bare NiSi(010), in the setting Pnma, whose b is the shortest axis, Hf atom (bonded to 3 N and 5 C) of intact adsorbed HfCp(NMe2)3, coverage 0.44 per nm² / r2SCAN on r2SCAN+rVV10 geometries (remark: the thin slab distorts; the surface is metastable, as it has a lower form) / ground-state QTAIM charge of Hf: 2.22 e / QTAIM charge of Hf in the presence of the core hole, including the hole's charge: 2.00 e / increase in the adsorbate's Bader electron population with the core hole (an overestimate of the charge transfer): 0.86
a single Ni adatom on monolayer MoSe2 / GGA-PBEsol (remark: the same calculation in r2SCAN+rVV10 missed its lab check on barriers) / surface migration energy by the hopping mechanism, easiest direction: 0.962 eV
surface-hydroxylated α-Al$_2$O$_3$(0001) with bridge-bonded OH at an areal density of 15.3 nm⁻², band of the antisymmetric deformation of CH3 bonded to Si (6 modes per cell) at the reacting site before the step O-SiMe3* + ZnEt2 → O-ZnEt* + SiMe3Et (earlier: SiMe3(NMe2) binds at O-H and loses NMe2 as HNMe2), A$_{cell}$ = 1.4 nm² / GGA-PBEsol (remark: not checked against measurements; rough, from few k-points) / sum of the two in-plane components of the infrared intensity per cell: 3.9 km/mol
interstitial hydrogen in amorphous indium hafnium zinc oxide (In:Hf:Zn = 3:1:2), simulation cell of 145 atoms, sample ID 5 / HSE06 (relaxed in HSE06) (remark: a learned potential made the glass; the activation energy is too high, to judge by measurements on In-Ga-Zn oxides) / migration energy for long-range transport measured from the global-minimum site, charge state +1: 1.27 eV
amorphous In2O3, reaction In-O + CH3OH → In-OCH3 + H-O of one molecule with one In-O bond, at one 2.19 Å bond picked as typical, with the attacked In bonded to 6 O, and the leaving O to 4 In at angles of 97°, 98° and 99° to the bond / r2SCAN+rVV10 (remark: a learned potential made the glass; other bonds change too; the molecule splits at another bond first; the attacked bond doesn't fully break) / zero-point energy correction to the reaction energy (relative to the free gas and the empty glass): 0.11 eV
amorphous oxide with a metal composition of In:Ga:Zn = 1:4:1, O atom (bonded to 3 Ga; to 3 Ga and 1 Zn without the defect; 1.74 Å from the defect) at interstitial H (charge +1; as a hydroxyl; nearest metals Zn at 2.5 Å, Ga at 2.6 Å, In at 2.6 Å, Ga at 2.8 Å and Ga at 2.8 Å) / HSE06 on r2SCAN geometries (remark: such values missed their lab check; a learned potential made the glass; includes a lasting rearrangement of the glass) / electric quadrupole coupling constant C_Q of the O-17 nucleus: -4.06 MHz
the reaction MoCl5* → MoCl4* + Cl* on Mo(321) precovered with 5.4 Al per nm², 1.11 nm² cell / harmonic transition-state theory on r2SCAN+rVV10//rev-vdW-DF2 (remark: the same calculation in rev-vdW-DF2 missed its lab check on clean surfaces' barriers; it may split as it lands; may be too fast, as any rise to the separated fragments isn't counted) / log10 k$_{fwd}$ (s⁻¹) at 200 °C: 13.0 / log10 k$_{fwd}$ (s⁻¹) at 300 °C: 13.1 / log10 k$_{fwd}$ (s⁻¹) at 400 °C: 13.0
o-HfO$_2$ in Pca2$_1$, no. 29, (C$_{O}$–Si$_{Hf}$) defect complex, +1 charge state, spin-1/2, at the O site with 4 Hf neighbors at an average distance of 2.18 Å, near-C1 symmetry / PBEsol on HSE06 geometries (remark: the electron may be partly the host's own) / integrated spin density summed over all C sites: 0.66 electrons / integrated spin density summed over all Hf sites: 0.07 electrons / integrated spin density summed over all O sites: 0.25 electrons / integrated spin density summed over all Si sites: 0.02 electrons
Si(100)-(2×1), with one H on each dimer atom, etch step (*Si)2(*SiH)SnH + H(g) → (*Si)2SnH2 + *SiH• (H• breaking the Sn-Si dimer bond, from the Sn side; Sn in place of the reacting Si atom), 1.18 nm² cell / HSE06-D3(BJ)//r2SCAN+rVV10 (remark: its k-points omit Γ, so the gap may be too wide) / calculated E$_{gap}$ (thin slab, incl. surface states, before reaction): 2.08 eV / position of the slab's highest filled level prior to reaction, with the vacuum level set to zero: -5.39 eV / lowest unoccupied level of the slab relative to the vacuum level before reaction: -3.31 eV / calculated thin-slab band gap including surface states with the products adsorbed: 1.71 eV
bond scission of adsorbed CH$_3$N(CH$_2$)CH$_2$ that gives CH$_2$N(CH$_2$)CH$_2$* and H* on platinum (111) / harmonic transition-state theory on RPBE//rev-vdW-DF2 / log10 k$_{fwd}$ (s⁻¹) at 200 °C: 6.7 / log10 k$_{fwd}$ (s⁻¹) at 300 °C: 7.9 / log10 k$_{fwd}$ (s⁻¹) at 400 °C: 8.7 / log10 of the backward rate constant in site⁻¹ s⁻¹ at 300 °C and unit coverages: 4.9
antipolar orthorhombic (Pbca) ZrO2 with Sr on 6.25% of the cation sites and Nb on 12.5% of the cation sites, stress-free, one quasi-random Zr26Nb4Sr2O64 cell / r2SCAN+rVV10 (remark: not checked against measurements) / energy above the polar orthorhombic phase (Pca2_1): -11.2 meV per formula unit
Ir (111) surface, no adsorbates, etch step HBr(g) → Br (on 3 Ir) + H (on 1 Ir) (HBr breaking its H-Br bond), A = 1.02 nm² per surface cell / rev-vdW-DF2//r2SCAN+rVV10 (remark: not checked against measurements) / overall reaction energy of the same dissociative step from non-interacting reactants to the most stable final state found (which may not be bonded as written): -1.67 eV
first intermediate in the aqueous cleavage of the Si-H bond of SiH(NH2)2-H (a cluster model of hydrogen-rich nitride or polysilazane) by water, 3 further explicit waters, in pure water, associative path; at this point: adduct / B3LYP-D4/C-PCM / length of the Si–H bond to the leaving group: 1.482 angstrom / internuclear separation R(Si–O) of the new bond: 1.871 angstrom / angle between the newly formed bond and the leaving-group bond: 90 degrees
α-cristobalite SiO2(101) with 4.9 single silanols per nm², band of the Si-O stretch of O bonded to Si and Sn (mixed with the Sn-O stretch of O bonded to Si and Sn; one mode per cell) at the reacting site before the step Sn-O-H* + HfCl4 → Sn-O-HfCl3* + HCl (earlier: SnCl4 binds at O-H and loses Cl as HCl, then H2O replaces the grafted group's Cl with OH, releasing HCl (three times)), 1.6 nm² cell / r2SCAN+rVV10 / mean bond distance of the stretching bonds: 1.606 angstrom / bond-parallel Cartesian force constant k$_∥$ between the two bonded atoms: 28.2 eV/Å² / portion of the band attributable to the stated motion: 64 %
amorphous In-Zn-O with In:Zn = 5:1, O atom (neighbours In at 2.06 Å (which has 5 O), In at 2.10 Å (5 O), In at 2.18 Å (5 O)), melt-quench model no. 2, without defects, 1 eV smearing, energy calibration from the experimental ZnO peak position / LAK with a full core hole on r2SCAN geometries (remark: not checked against measurements; a learned potential made the glass) / O K-edge absorption cross section at the 1st of 4 peaks: 0.85 Mb / O K-edge XAS peak cross-section (peak 2 of 4): 0.72 Mb / absolute height of the 3rd of 4 oxygen K-edge absorption peaks: 0.50 Mb / photoabsorption cross-section σ at O K-edge peak 4 of 4: 0.43 Mb
cubic Y$_2$O$_3$ in Ia$\bar{3}$, no. 206, (N$_{O}$–V$_{Y}$) defect complex, charge 0, spin 1, on the Y site with 6 O at a mean 2.28 Å, about C1 symmetry, nucleus: Y with 5 O at 2.16 to 2.29 Å and 1 N at 2.70 Å, 2.7 Å from the atom with the most spin / PBEsol on HSE06 geometries (remark: the isotropic part lacks core polarization) / isotropic hyperfine constant a of yttrium-89: -6.36 MHz / anisotropic ⁸⁹Y hyperfine parameter b (A∥ = a + 2b): -1.25 MHz
GaSb-I, Ag$_{i}$ center, chemical potentials referenced to the elemental phases / r2SCAN+rVV10 with HSE06 band edges (remark: an unsure finite-size correction; a lower state may be missing; not checked against measurements) / formation energy (E$_F$ = E$_g$/2): 1.48 eV / defect charge state q (E$_F$ at midgap): 1 e
wurtzite AlN in P63mc, O on N's site next to Sc on Al's site, charge 0, spin 1/2, about C1 symmetry, nucleus: N with 4 Al at 1.87 to 1.90 Å, 3.57 Å from the atom with the most spin / HSE06 / a$_{iso}$(¹⁴N): 32.5 MHz / axial part b of the ¹⁴N hyperfine interaction (A∥ = a$_{iso}$ + 2b): 2.24 MHz / spin density integrated over the atom's Voronoi cell: 0.060 electrons / PAW-sphere s spin population of the atom: 0.010 electrons / net p-electron spin within the atom's projector augmented-wave sphere: 0.028 electrons
amorphous Ga-Zn-O with Ga:Zn = 1:5, metal atom (of those within 4 Å) whose 1s level changes most at an O vacancy (charge +2) / HSE06 ΔSCF on r2SCAN geometries (remark: not checked against measurements; a learned potential made the glass; some sites include a lasting rearrangement of the glass) / site-to-site variation (1σ) in the Ga 2p core-level shift across the 4 sites where the atom in question is Ga: 0.38 eV / site-to-site variation (1σ) in the Zn 2p core-level shift across the 25 sites where the atom in question is Zn: 0.45 eV
Hf$_2$Si$_2$O$_5$N$_2$ in the amorphous state, reaction Si-O + HBr → Si-Br + H-O of one molecule with one Si-O bond, for one 1.61 Å Si–O bond selected for low transition-state energy, attacked Si coordinated by 3 O and 1 N, leaving O by 2 Si, Si–O–Si angle 176° / rev-vdW-DF2 on r2SCAN+rVV10 geometries (remark: barely checked against measurements; a learned potential made the glass; probably about 0.2 eV too low, to judge by coupled cluster on molecules; the search is unsure in glasses with a metal; the attacked bond doesn't fully break) / transition-state energy relative to the gas-phase molecule and pristine glass: 1.21 eV
RhCp(CO)2 adsorbed on Rh(211) precovered with 1.7 (Cp) per nm², lateral cell area: 1.78 nm² / r2SCAN+rVV10//rev-vdW-DF2 (remark: the same calculation in rev-vdW-DF2 missed its lab check on clean surfaces; the layer rearranges into a higher form than its reference, and a lower one may exist; an adsorbate's ring lies on the surface, and has nearly left its metal; a bond is so stretched that an adsorbate may be little more than its pieces; it may split as it lands; the search may have missed a lower arrangement of the layer; the slab's lower magnetic state isn't used) / adsorption energy difference from the bare surface (positive if weaker): 0.59 eV
amorphous Ga-Zn-O with Ga:Zn = 1:1, Ga atom (bonded to 4 O at 1.81 to 1.88 Å) (the lower in coupling of 2 such), no defects, quench #7 / LAK on r2SCAN geometries (remark: such values missed their lab check; a learned potential made the glass; the sign means little, as η is near 1) / ⁷¹Ga C_Q: -9.7 MHz
V in Im-3m, B trapped at a vacancy, B next to 14 V / r²SCAN (remark: not checked against measurements; run without spin, though r2SCAN would give the crystal moments) / binding energy of interstitial boron to the vacancy excluding ZPE (positive for attraction): 2.31 eV / ZPE-corrected binding energy of interstitial boron to the vacancy (positive for attraction): 2.38 eV
elementary step H$_2$O* → OH* + H* at the Hf/N-terminated (100) surface of HfN / rev-vdW-DF2 / r(O···H) of the scissile bond in the transition structure: 1.26 angstrom / magnitude of the TS imaginary frequency with the slab atoms held fixed: 1159 1/cm / net QTAIM charge on the adsorbate in the transition state: -0.18 e / ZPVE correction to the forward barrier height: -0.11 eV
amorphous In-Ga-O with In:Ga = 1:2, O atom (of a hydroxyl; neighbours Ga at 2.00 Å (which has 5 O), Ga at 2.14 Å (6 O), In at 2.32 Å (5 O); H at 0.987 Å; 0.99 Å from the defect) at interstitial H (charge -1; as a hydroxyl; nearest metals Ga at 2.5 Å, Ga at 2.5 Å, Ga at 2.5 Å, Ga at 2.6 Å and In at 2.8 Å) / r²SCAN (remark: such values missed their lab check; a learned potential made the glass; metals trap two of the electrons, and in HSE06 such forms are almost never as stable as charge +1; includes a lasting rearrangement of the glass) / electric quadrupole coupling constant C_Q of the O-17 nucleus: -4.00 MHz / EFG asymmetry parameter η: 0.55
tetragonal P4mm PbZr$_{0.5}$Ti$_{0.5}$O$_3$(001) slab between two Co-terminated CoAl(001) contacts held at the same potential, 16 cation planes thick, ending in (Zr,Ti)O2 below and PbO above, ordered alloy, CsCl-type CoAl strained to fit the film, abrupt single-domain model, polarized away from the top interface, planes counted from the interface that the polarization points away from / r2SCAN+rVV10 (remark: not checked against measurements) / N(E$_F$) in cation plane 1: 0.049 per eV per cation / N(E$_F$) in cation plane 2: 0.0087 per eV per cation / N(E$_F$) in cation plane 3: 0.0026 per eV per cation / N(E$_F$) in cation plane 4: 0.00042 per eV per cation / N(E$_F$) in cation plane 5: 0.00015 per eV per cation / N(E$_F$) in cation plane 6: 1.5e-05 per eV per cation
CuAl$_2$ in I4/mcm, no. 140, vanadium replacing aluminum / PBEsol on r2SCAN geometries / μ(V): 1.60 μ_B
clean monoclinic ZrO$_2$($\bar{1}$11) surface, intact adsorbed SiMe3(OMe), adsorbed at a surface density of 0.75 × 10¹⁴ per cm² / r2SCAN on r2SCAN+rVV10 geometries (remark: at best metastable, as a reacted form is lower) / E$_{vac}$(with adsorbate) − E$_{vac}$(without adsorbate): -0.87 eV
reaction H2* → 2 H* on Ru/Si-terminated CsCl-type RuSi(110) precovered with 14.4 H per nm², lateral cell area: 0.97 nm² / harmonic transition-state theory on optB88-vdW//rev-vdW-DF2 (remark: the same calculation in rev-vdW-DF2 missed its lab check on clean surfaces' barriers; getting through the layer probably has a higher barrier) / log10 k$_{fwd}$ (s⁻¹) at 200 °C: 7.8 / log10 k$_{fwd}$ (s⁻¹) at 300 °C: 8.2 / log10 k$_{fwd}$ (s⁻¹) at 400 °C: 8.4 / log10 of the backward rate constant in site⁻¹ s⁻¹ at 300 °C and unit coverages: 12.6 / log₁₀ of the reaction probability per gas-surface collision at 300 °C, without blocking by the layer: -3.3
short-circuited V(001)/KNbO$_3$(001)/V(001) capacitor with a tetragonal P4mm film, 16 cation planes thick, ending in NbO2 below and KO above, bcc V strained to fit the film, abrupt single-domain model, polarized away from the top interface / r2SCAN+rVV10 (remark: the same calculation in HSE06 missed its lab check; the electrode is strained by up to 5.8%; sensitive to the k-mesh; carriers spilled into the film in r2SCAN+rVV10, so barriers and fields reflect a pinned band edge, not the interface) / electron Schottky barrier height with polarization pointing away from the interface: -0.38 eV / E$_C$ − E$_F$ at the interface that the polarisation points towards: -0.23 eV / Φ$_p$ (P pointing away from the interface): 2.37 eV / φ$_{Bp}$ at the interface where P points from the film into the electrode: 2.21 eV
SiC in F-43m, under a constant hydrostatic tension of 2 GPa, in tension along [100], other stresses relaxed, stress and strain counted from the hydrostatic state / r²SCAN / interatomic distance of the most elongated Si-C neighbor pair at 12.5% strain in tension: 1.951 angstrom / interatomic distance of the most elongated Si-C neighbor pair at 15% strain in tension: 1.967 angstrom / interatomic distance of the most elongated Si-C neighbor pair at 17.5% strain in tension: 1.983 angstrom / interatomic distance of the most elongated Si-C neighbor pair at 20% strain in tension: 2.001 angstrom / interatomic distance of the most elongated Si-C neighbor pair at 22.5% strain in tension: 2.020 angstrom / interatomic distance of the most elongated Si-C neighbor pair at 25% strain in tension: 2.040 angstrom
the reaction Al(CH3)2Cl* → Al(CH3)2* + Cl* on Al-terminated NiAl(100) / optB88-vdW//rev-vdW-DF2 (remark: this method puts whole depositions too far uphill) / reaction energy relative to isolated adsorbed species, without coadsorbate interactions: -0.14 eV